{"compound": "m-ZrO₂ (011) slab in vacuum (P21/c, 8 cation layers)", "system": "surface loading of 5 H₂O for every 38 Å² of each face", "method": "r2SCAN+rVV10", "remark": "not checked against measurements", "ECN of cation layer 1 from each surface, averaged over the two sides": 6.7, "ECN of cation layer 2 from each surface, averaged over the two sides": 6.6, "ECN of cation layer 3 from each surface, averaged over the two sides": 6.7, "ECN of cation layer 4 from each surface, averaged over the two sides": 6.6}
{"compound": "a free-standing (101) film of 6 cation layers cut from polar orthorhombic (Pmn21) HfO2", "system": "indexed on a 3.4 × 5.1 × 3.8 Å cell, bare, faces named by its polarization as cut", "method": "r2SCAN+rVV10", "remark": "not checked against measurements; the film left that phase as it relaxed, and what it became depends on the search", "effective coordination number in cation layer 1, counted from the positively polarized surface": 4.9, "effective coordination number in cation layer 2, counted from the positively polarized surface": 6.3, "effective coordination number in cation layer 3, counted from the positively polarized surface": 6.6, "effective coordination number in cation layer 4, counted from the positively polarized surface": 6.6, "effective coordination number in cation layer 5, counted from the positively polarized surface": 6.3, "effective coordination number in cation layer 6, counted from the positively polarized surface": 4.9}
{"compound": "vacuum-separated Hf₀.₅Zr₀.₅O₂ (101) slab containing 8 cation planes and constructed from the non-centrosymmetric orthorhombic structure (space group Pca2_1)", "system": "c as the polar axis, Hf layers alternating with Zr layers, 37 Å² surface cell with 2 H⁺ bound to the negative side and 2 OH⁻ to the positive side", "method": "r2SCAN+rVV10", "remark": "not checked against measurements; it may have no barrier to the lower form; only metastable", "effective coordination number in cation layer 1, counted from the positively polarized surface": 5.0, "effective coordination number in cation layer 2, counted from the positively polarized surface": 6.5, "effective coordination number in cation layer 3, counted from the positively polarized surface": 7.0, "effective coordination number in cation layer 4, counted from the positively polarized surface": 6.8, "effective coordination number in cation layer 5, counted from the positively polarized surface": 6.6, "effective coordination number in cation layer 6, counted from the positively polarized surface": 6.8}